Simulation summary

Li2CaMnI6 [R3] by r²SCAN+U+rVV10 => average electron effective mass 3.00 m_e
CaLaPd2In4 [Amm2] by r2SCAN => rigidity modulus 29.6 GPa, E 78.1 GPa, Poisson's ratio 0.32, density 7.58 g/cm³, K 71.4 GPa, AU 0.97
Fe3Se8 [R-3] by r2SCAN => heat of formation -0.2 eV per atom
BaIrGa2 [P63/mmc] by r2SCAN => density of states at the Fermi level with spin-orbit coupling 0.67 per eV per atom
Mg5PdZn4 [P4/mmm] by r2SCAN => D(EF) 0.28 per eV per atom
Sr5Ga2P6 [Pbam] by r²SCAN+rVV10 => Vzz(Ga) 9.28 ×10²¹ V/m², EFG asymmetry parameter η at the Ga site 0.10, magnitude of the Ga quadrupole coupling constant 38.4 MHz, frequency of the uppermost Ga NQR line 19.2 MHz
Te3SeO8 [P-1] by r²SCAN+rVV10 shifted to the HSE06 gap => long-wavelength refractive index 2.18, optical permittivity ε_opt 4.74, n at 589 nm 2.25, Δn(λ → ∞) 0.069, birefringence at 589 nm 0.078, Vd 21
ZrCuSi2 [I4/mmm] by r2SCAN => maximum ρλ over the transport axes 29.8 ×10⁻¹⁶ Ω m²
RbCu2SbBr6 [R-3] by r²SCAN+rVV10 => mean Bader basin volume V_Bader of Rb 29.1 Å3, mean Bader basin volume V_Bader of Cu 18.2 Å3, mean Bader basin volume V_Bader of Sb 20.9 Å3, mean Bader basin volume V_Bader of Br 38.2 Å3
CuGaCr4Se8 [F-43m] by r2SCAN => Vzz(Cu) 0.00 ×10²¹ V/m², Vzz(Ga) 0.00 ×10²¹ V/m², Vzz(Cr) -0.92 ×10²¹ V/m², EFG asymmetry parameter η at the Cr site 0.00, magnitude of the Cr quadrupole coupling constant 3.32 MHz, frequency of the uppermost Cr NQR line 1.66 MHz
LaYZnIn [F-43m] by r2SCAN => colour parameter L* 80, a* (CIELAB colour) 0.00, CIELAB b* -1, CIELAB chroma C* 1
Ca5Pd2 [C2/c] by r2SCAN => elastic stiffness C44 20.1 GPa, elastic stiffness C55 20.5 GPa, elastic stiffness C66 11.4 GPa, elastic stiffness C15 -0.2 GPa, elastic stiffness C25 -2.6 GPa, elastic stiffness C35 -1.8 GPa
Sc4SnSbO [Cmcm] by r2SCAN => ωp 2.44 eV, RMS Fermi velocity 2.79 ×10⁵ m/s, ρ0λ product 25.0 ×10⁻¹⁶ Ω m², ħω_p,min 2.01 eV, ħω_p (max) 2.64 eV, resistivity scaling figure of merit ρλ for the best axis 21.7 ×10⁻¹⁶ Ω m²
K2YNpSe4 [P2/m] by r²SCAN+rVV10 => K 3p electron count per atom (filled states) 6.0, occupied K 3p band centre relative to the VBM -14.56 eV, Y 4d electron count per atom (filled states) 1.7, Np 6d electron count per atom (filled states) 1.9, Np 5f electron count per atom (filled states) 4.2, occupied Np 5f band centre relative to the VBM -0.70 eV
Mg2GeO4 [Fddd] by r²SCAN + SOC => SOC-corrected r2SCAN band gap 3.95 eV; vs expt.: Mg2GeO4 (spinel, Fd-3m): optical gap 5.1 eV (film, spectroscopic ellipsometry)
Ca2ZnAsN [P21/m] by HSE06 => calculated smallest valence-to-conduction band separation at the same k-point 1.65 eV, calculated band gap including spin-orbit coupling 1.45 eV
Mg3ZrIn4 [I4/mmm] by r2SCAN => ε1 at 633 nm -0.84, imaginary part of the dielectric constant at a wavelength of 633 nm 31
Pd8Al2Sn [Immm] by r2SCAN => Pd 4d electron count per atom (filled states) 9.4, occupied Pd 4d band centre relative to EF -2.93 eV, Al 3p electron count per atom (filled states) 2.0, occupied Al 3p band centre relative to EF -3.64 eV, Sn 5s electron count per atom (filled states) 1.3, occupied Sn 5s band centre relative to EF -8.16 eV
Ti2TaRh5 [Pbam] by r2SCAN => ratio of absorption cross-section to particle volume for a small sphere suspended in water at wavelengths of 400 to 700 nm 8.2 μm²/μm³, ratio of absorption cross-section to particle volume for a small sphere suspended in water at wavelengths of 700 to 1350 nm 3.5 μm²/μm³
BaWO4 [P21/m] by r2SCAN => mean Bader basin volume V_Bader of Ba 23.1 Å3, mean Bader basin volume V_Bader of W 9.3 Å3, mean Bader basin volume V_Bader of O 14.3 Å3
CsTl3In2I6 [C2/m] by r²SCAN+rVV10 => calculated smallest valence-to-conduction band separation at the same k-point 2.17 eV, calculated band gap including spin-orbit coupling 1.97 eV
Sb4Te2S [R-3m] by HSE06 => calculated band gap including spin-orbit coupling 0.19 eV
LaZrTi [P4/nmm] by r2SCAN => colour parameter L* 84, a* (CIELAB colour) 2, CIELAB b* -1, CIELAB chroma C* 2
C13H13Br3O3 [P-1] by r²SCAN+rVV10 shifted to the HSE06 gap => optical absorption edge at 1 μm⁻¹ (direct transitions only) 4.53 eV, calculated absorption onset relative to the band gap 0.14 eV, optical absorption edge at 10 μm⁻¹ (direct transitions only) 6.07 eV, direct absorption coefficient at 589 nm 0.00 per μm, limiting efficiency of a 0.5-micrometre-thick solar cell based on the direct absorption spectrum 0.0 %